Crystal, Space group, System, Functional, Remark, Result, lab value
In2GaAlSb4, R3m, -, PET-MAD-S 1.6 (machine-learned potential), -, E_form -0.22 eV atom⁻¹, -
Mg2MoAs2F, P-6m2, -, PET-MAD-S 1.6 (machine-learned potential), -, V/N 18.8 Å3/atom, -
AuBi2, P6/mmm, -, SevenNet-l3i5 (machine-learned potential), doubtful: the cell is unstable against strain in DFT, elastic stiffness coefficient c11 42.50 GPa; elastic stiffness coefficient c12 107.1 GPa; elastic stiffness coefficient c13 26.38 GPa; elastic stiffness coefficient c33 77.56 GPa; elastic stiffness coefficient c44 -12.28 GPa, -
Sn2ZrS6, -, 2D slab, DFT-PBE, -, electron affinity (EA) 5.95 eV, -
HfTiGe2, Cmmm, -, DFT-PBE, -, V/N 17.7 Å3/atom, -
cubic ScN, -, -, HSEsol, -, computed energy band gap 0.85 eV, band gap = 0.9 eV
CsBiSeTe, Pmm2, -, PBE0, -, computed energy band gap 1.03 eV, -
Ga2ZnSnO6, P-6m2, -, DFT-PBEsol, -, crystallographic density Dx 6.040 g/cc; average nearest-neighbor distance 1.978 Å; length of lattice vector a 3.341 Å; cell length c 11.93 Å; average of the 3 shortest interatomic distances from the Ga site 2.015 Å, -
AgIn, P3m1, +0.8% uniaxial strain along [0001], revPBE, -, computed energy band gap 0.00 eV, -
cubic perovskite CsCaF3, Pm-3m, +2.25% shear strain between [110] and [001], DFT-PBEsol, -, lowest zone-center optical phonon frequency (negative if imaginary) 80.26 cm-1; average ε∞ 2.399; directionally averaged long-wavelength refractive index 1.549, -
HfSi3O8, P3m1, -, SevenNet-l3i5+D3(BJ) (machine-learned potential), -, E_form -2.85 eV atom⁻¹, -
SnAl2, Immm, +1.6% biaxial strain in the (010) plane, DFT-PBE, -, V/N 21.1 Å3/atom, -
In2AlGaO6, R3, -1% biaxial strain in the (0001) plane, revPBE, -, computed energy band gap 2.16 eV, -
WMoS2Se2, P3m1, +2.4% biaxial strain in the (0001) plane, PBE+D3(BJ), doubtful, average ε∞ 13.33; directionally averaged long-wavelength refractive index 3.651, -
Sr2PbSnF8, P4mm, on the lattice of Ba2PbSnF8, PBE+D3(BJ), -, direction-averaged hole mass mh (harmonic mean) 2.041 mₑ, -
TiNbCSi, R3m, -, DFT-PBEsol, doubtful: it includes the strain energy of another functional's geometry, E_form -0.65 eV atom⁻¹, -
cubic SrTiO3, -, -, GW (G0W0@PBE), -, computed lowest direct band-gap energy E_dir 3.678 eV, smallest direct gap = 3.75 eV (cubic perovskite)
Au3Cd, Fm-3m, -, WC, -, DOS near EF (about ±0.2 eV) 0.280 states/eV per atom; Fermi velocity averaged over the Fermi surface 13.82 10⁵ m/s, -
Ga3Te, Fm-3m, -, DFT-PBE, doubtful: it includes the strain energy of another functional's geometry, E_form 0.12 eV atom⁻¹, -
Au4Ga4Se6TeS, Amm2, -, DFT-PBE, -, computed lowest direct band-gap energy E_dir 0.629 eV, -
phi-AgIn2, I4/mcm, "+1.6% biaxial strain in the (001) plane, other dimensions held", PET-OMAD-S (machine-learned potential), -, E(ε) − E(0) 4.289 meV per atom; average of the two in-plane principal stresses (tension taken as positive) 1.874 GPa, -
SnGeSi4N8, Pm, -, GFN1-xTB (tight binding), -, bulk modulus B0 137 GPa, -
Co2AgCu, P-6m2, -, DFT-PBEsol, -, V/N 12.4 Å3/atom, -
Pb2CGe, R3m, -, DFT-PBEsol, doubtful, Fermi velocity averaged over the Fermi surface 8.170 10⁵ m/s, -
KLaZr2O6, Pmma, -1.5% biaxial strain in the (001) plane, DFT-PBE, -, E(ε) − E(0) 5.873 meV per atom; average of the two in-plane principal stresses (tension taken as positive) -4.287 GPa, -
zircon-type ScPO4, -, -, DFT-PBEsol, -, lowest zone-center optical phonon frequency (negative if imaginary) 119.1 cm-1; average ε∞ 3.840; directionally averaged long-wavelength refractive index 1.960; Δn (ne − no) 0.140, -
Cs3RbF4, Cmmm, -, AM05, doubtful, direction-averaged hole mass mh (harmonic mean) 2.124 mₑ, -
PbBiScTe4, I-4m2, on the lattice of PbBiGaTe4, DFT-r2SCAN, -, average nearest-neighbor distance 2.992 Å; average of the 2 shortest interatomic distances from the Sc site 2.906 Å, -
InBP2, P3m1, -, r2SCAN+D4, -, DOS near EF (about ±0.4 eV) 0.364 states/eV per atom, -
FeMoPBi, Pm, on the lattice of FeMoPSb, DFT-PBE, -, net spin moment 0.09 μB per atom, -
Co3Pt3Al2, Fmmm, no spin, DFT-PBE, -, DOS near EF (about ±0.4 eV) 1.250 states/eV per atom, -
ilmenite-type ZnSnO3, R-3, -0.5% biaxial strain in the (10-10) plane, rigid-ion Morse (force field), -, V/N 11.1 Å3/atom, -